* LuFe2O4 in P2/m: r²SCAN+U elastic shear modulus 58 GPa, E 157 GPa
* LiCdBi in F-43m: r²SCAN+D4 elastic shear modulus 14 GPa, E 39 GPa
* V3As2O9 in P4bm: r²SCAN+U elastic shear modulus 32 GPa, E 77 GPa
* CsCl-type RhZn: r2SCAN elastic shear modulus 83.6 GPa, E 220 GPa